Computed values

CaAg3 (I4/mmm, #139) by PET-MAD-S 1.6 (machine-learned potential) => E_form -0.17 eV per atom
Rb2Zr2O5 (P4/mmm) by SevenNet-l3i5 (machine-learned potential) => E_form -2.63 eV per atom
NbSbCl (R3m, #160) by PBE+D2 (remark: doubtful: it includes the strain energy of another functional's geometry) => E_form -0.47 eV per atom
Fe3Co2Mn (P4/mmm, #123) by DFT-PBE => E_form 0.01 eV per atom
Li2CeAs2 (P-3m1, #164) by PET-OMat-S (machine-learned potential) => E_form -0.99 eV per atom
Sr2ZrPbO6 (I4/m, #87) by MACE-MPA-0 (machine-learned potential) => E_form -2.63 eV per atom
Co3Pd (Pmmm, #47) by PW91 (remark: doubtful: it includes the strain energy of another functional's geometry) => E_form 0.07 eV per atom
ZnSnO2 (P4mm, #99) by rev-vdW-DF2 => E_form -1.29 eV per atom
Hf2FePt3 (R-3m, #166) by MACE-MPA-0 (machine-learned potential) => E_form -0.72 eV per atom
Pb3As2O8 (C2, #5) by DFT (r2SCAN) => E_form -1.49 eV per atom [experiment: Pb3As2O8 (P21/c): formation enthalpy = -1780.2 kJ/mol (298 K)]
MnOsSn (P63/mmc) by DFT-PBE (remark: doubtful: it includes the strain energy of another functional's geometry) => E_form 0.36 eV per atom
Te2MoS9 (Cmmm, #65) by DFT-PBE => E_form 0.30 eV per atom